## rhombohedral titanium nickel silicide (TiNiSi$_{4}$) (space group No. 166), (11$\bar{2}$0) facet, film thickness 7.3 Å
r²SCAN results
electron work function: 4.62 eV